First-principles data

r²SCAN+rVV10 predicts that (O2)RhF6 (space group P-1) has a V$_{zz}$(Rh) of 6.30 ×10²¹ V/m², an asymmetry parameter of the electric field gradient at Rh of 0.20, a V$_{zz}$(O) of 10.3 ×10²¹ V/m², an asymmetry parameter of the electric field gradient at O of 0.88, an absolute value of the nuclear quadrupole coupling constant of oxygen of 6.38 MHz and a highest pure quadrupole resonance frequency of oxygen of 1.72 MHz.
r²SCAN+rVV10 gives Cs$_{2}$AuTaSe$_{4}$ (space group No. 70) a V$_{zz}$(Au) of -13.7 ×10²¹ V/m² and an asymmetry parameter of the electric field gradient at Au of 0.15.
r²SCAN+rVV10 predicts that Cs2HgI2Br2 (space group P21/m) has a V$_{zz}$(Hg) of -10.1 ×10²¹ V/m², an asymmetry parameter of the electric field gradient at Hg of 0.63, an absolute value of the nuclear quadrupole coupling constant of mercury of 94.4 MHz and a highest pure quadrupole resonance frequency of mercury of 50.2 MHz.
r2SCAN meta-GGA gives Rb$_{3}$AgHg$_{2}$F$_{9}$ (space group No. 164) a V$_{zz}$(Hg) of -0.99 ×10²¹ V/m², an asymmetry parameter of the electric field gradient at Hg of 0.00, an absolute value of the nuclear quadrupole coupling constant of mercury of 9.23 MHz and a highest pure quadrupole resonance frequency of mercury of 4.61 MHz.
r2SCAN meta-GGA gives Fe$_{3}$IrPd$_{12}$ (space group No. 123) a V$_{zz}$(Ir) of -5.63 ×10²¹ V/m², an asymmetry parameter of the electric field gradient at Ir of 0.00, an absolute value of the nuclear quadrupole coupling constant of iridium of 111 MHz and a highest pure quadrupole resonance frequency of iridium of 55.5 MHz.
r2SCAN meta-GGA gives CaIr2Al9 (space group P6/mmm) a V$_{zz}$(Ir) of -4.33 ×10²¹ V/m² and an asymmetry parameter of the electric field gradient at Ir of 0.00.
r2SCAN meta-GGA predicts that LaIr$_{2}$In$_{5}$ (space group No. 71) has a V$_{zz}$(Ir) of 7.66 ×10²¹ V/m² and an asymmetry parameter of the electric field gradient at Ir of 0.01.
r2SCAN meta-GGA gives Ca$_{2}$Pd$_{3}$AuSn$_{4}$ (space group No. 115) a V$_{zz}$(Au) of 3.28 ×10²¹ V/m² and an asymmetry parameter of the electric field gradient at Au of 0.00.
r2SCAN meta-GGA gives LaRhPtGa$_{2}$ (space group No. 129) a V$_{zz}$(Pt) of -5.35 ×10²¹ V/m² and an asymmetry parameter of the electric field gradient at Pt of 0.00.
r2SCAN meta-GGA predicts that Pb$_{2}$OsO$_{5}$(OH) (space group No. 8) has a V$_{zz}$(Os) of 27.7 ×10²¹ V/m², an asymmetry parameter of the electric field gradient at Os of 0.95, an absolute value of the nuclear quadrupole coupling constant of osmium of 577 MHz and a highest pure quadrupole resonance frequency of osmium of 329 MHz.
r2SCAN meta-GGA gives Pb$_{3}$IrO$_{7}$ (space group No. 63) a V$_{zz}$(Ir) of -11.9 ×10²¹ V/m², an asymmetry parameter of the electric field gradient at Ir of 0.09, an absolute value of the nuclear quadrupole coupling constant of iridium of 235 MHz and a highest pure quadrupole resonance frequency of iridium of 118 MHz.
r²SCAN+rVV10 gives Tl$_{3}$Bi$_{2}$SbTe$_{6}$ (space group No. 12) a V$_{zz}$(Bi) of -1.23 ×10²¹ V/m², an asymmetry parameter of the electric field gradient at Bi of 0.22, an absolute value of the nuclear quadrupole coupling constant of bismuth of 12.6 MHz, a highest pure quadrupole resonance frequency of bismuth of 2.09 MHz, a V$_{zz}$(Sb) of -0.58 ×10²¹ V/m² and an asymmetry parameter of the electric field gradient at Sb of 0.37.